Simulation summary

second intermediate in the aqueous cleavage of the Ge-Ge bond of GeH(GeH3)(OH)-GeH3 (a cluster model of germanium) by HF with H3O⁺, 3 further explicit waters, etchant at 1 mol/L, its parts already together, associative path; at this point: with the bond broken and a new group on the center / ωB97M-V/SMD//B3LYP-D4 / intrinsic atomic orbital partial charge on the central germanium atom: 1.07 e / net atomic charge of the leaving Ge from IAO population analysis: -0.24 e / Ge-F WBO (newly formed bond): 0.56
intermediate in the aqueous cleavage of the Ge-Ge bond of GeH2(GeH3)-GeH3 (a cluster model of germanium) by OH⁻, 2 further explicit waters, etchant at 1 mol/L, direct path with no adduct; at this point: with the bond broken and a new group on the center / ωB97M-V/SMD//B3LYP-D4 / intrinsic atomic orbital partial charge on the central germanium atom: 0.68 e / net atomic charge of the leaving Ge from IAO population analysis: -0.41 e / Ge-O WBO (newly formed bond): 0.72
the second intermediate in the aqueous oxidation of the Ge-Ge bond of Ge(OH)F2-GeH3 (a cluster model of germanium) by peracetic acid, 3 further explicit waters, etchant at 1 mol/L, multistep oxidation; at this point: with the bond broken and nothing in its place / ωB97M-V/SMD//B3LYP-D4 / intrinsic atomic orbital partial charge on the central germanium atom: 0.95 e / net atomic charge of the leaving Ge from IAO population analysis: 0.83 e
the second intermediate in the aqueous cleavage of the Ge-Ge bond of Ge(OGeH3)2(GeH3)-GeH3 (a cluster model of germanium under its native oxide) by F⁻, 3 further explicit waters, etchant at 1 mol/L, direct path with no adduct; at this point: with the bond broken and a new group on the center / ωB97M-V/SMD//B3LYP-D4 / intrinsic atomic orbital partial charge on the central germanium atom: 1.34 e / net atomic charge of the leaving Ge from IAO population analysis: -0.41 e / Ge-F WBO (newly formed bond): 0.47